Computed values

Y_Hf at the (-111) twin boundary in monoclinic HfO₂, Hf site at 0.8 Å from the boundary plane, net charge -1, 1 solute/1.32 nm² by DFT-r2SCAN (remark: not checked against measurements; no finite-size charge correction; the two grains differ in potential) -> segregation energy from a substitutional site in bulk HfO2 (negative if bound) -0.39 eV